DFT results

crystal  symmetry  system  theory  E<sub>m</sub>(V_Mg) along the lowest-barrier path (MLIP) [eV]
Mg4 Ni1 O5  Fdd2, #43  ion: Mg, by: vacancy, directions: 1  a learned potential (on structures that it relaxed and DFT didn't)  0.14